Computed values

AlTaSi [P3212, #153], (0001) slab, 9.0 Å film / MS-B86bl / surface energy 2.09 J/m²